r2SCAN meta-GGA predicts that ScNiP (space group P-62m) has an atomic volume of 14 Å³/atom.
DFT (PBEsol) gives In₂CaTe (space group I4/mmm, tetragonal) an atomic volume of 28 Å³/atom.
r2SCAN meta-GGA gives InHI₂ (space group Immm, orthorhombic) an atomic volume of 31 Å³/atom.
r2SCAN+rVV10 predicts that KTe₃ (space group C2/m, monoclinic) has an atomic volume of 41 Å³/atom.
r2SCAN meta-GGA gives Sc₂ZnO₄ (space group Fd-3m, cubic) an atomic volume of 12 Å³/atom.
r2SCAN meta-GGA predicts that MgCu4P2 (space group P42/mnm) has an atomic volume of 14 Å³/atom.
r2SCAN+rVV10 predicts that CaCs₂SiTe₄ (space group Fddd, orthorhombic) has an atomic volume of 43 Å³/atom.
r2SCAN meta-GGA predicts that CuBe3 (space group I4/mmm) has an atomic volume of 9 Å³/atom.